DFT results

| formula | case | functional | remark | In 1s BE shift (initial state only) vs. mean In BE of the defect-free film [eV] | initial-state indium 1s core-electron binding energy minus that of the same atom without the defect [eV] |
|---|---|---|---|---|---|
| amorphous InGaZnO4 | In atom (bonded to 6 O; 3.23 Å from the defect) at interstitial H (charge -1; as H on metal; nearest metals Zn at 1.7 Å, In at 2.1 Å, Zn at 2.9 Å, Ga at 3.0 Å and In at 3.2 Å) | r2SCAN | not checked against measurements; a learned potential made the glass; usually not the lowest form at this charge; includes a lasting rearrangement of the glass; without the cell's charged background, about 0.2 eV higher per unit of positive charge; with the core hole its sign may differ | 0.47 | 0.09 |